DFT results

With LDA, we obtain for the (100) facet of InMgCa (P4/nmm, no. 129) (13.3 Å thick layer) (remark: doubtful) a density of states within about 0.2 eV of the Fermi energy of 0.546 states/eV per atom.
With HSE06+D3(BJ), we obtain for a free-standing 2D crystal of PdPt₃Se₈ (R3̄m, no. 166) (1 monolayer) a CBM depth below vacuum of 4.67 eV.
Calculations on the (110) facet of Zn₃Zr₂Hf (P4/mmm, no. 123) (4.6 Å thick layer) with r2SCAN (remark: doubtful: the cell's symmetry or starting geometry may have kept it from a lower structure) yield a density of states within about 0.2 eV of the Fermi energy of 1.363 states/eV per atom.
With HSE12, we obtain for GaScY₂C₂O₂ (P2/m, no. 10) a calculated band gap of 1.42 eV.
With r2SCAN, we obtain for PdMoTiZr (F4̄3m, no. 216) a formation energy of -0.35 eV per atom.
With PBEsol, we obtain for a substitutional antimony impurity at the germanium site (site 2 of 2) in Y₈Ge₅S (I4̄, no. 82) (substitution level 1/10) a substitutional energy of -0.19 eV.
With r2SCAN, we obtain for Ir₄RuSc₆ (Immm, no. 71) an incompressibility of 144 GPa.
With BEEF-vdW, we obtain for a substitutional lead impurity at the silicon site (site 1 of 3) in Ni₃PtY₂Si₄ (P4̄m2, no. 115) (substitution level 1/16) a density of states within about 0.4 eV of the Fermi energy of 0.488 states/eV per atom.
With PET-MAD-S 1.6 (machine-learned potential), we obtain for Pd2AgSb (Fm-3m) a lowest zone-center optical phonon frequency (negative if imaginary) of 92.51 cm⁻¹.
With r²SCAN+SOC, we obtain for a substitutional lead impurity at the gallium site in GaRh₅Mg₂B₂ (P4/mbm, no. 127) (substitution level 1/4) a density of states within about 0.4 eV of the Fermi energy of 0.256 states/eV per atom.
Calculations on the (100) surface of PtNi3Al4 (I4/mmm) (6.2 Å film) with r2SCAN yield a specific surface energy of 1.59 J/m².
With PBEsol, we obtain for a film with its surfaces parallel to the (100) planes of Zr₂Ge (thickness t ≈ 10 Å) a workfunction of 3.69 eV.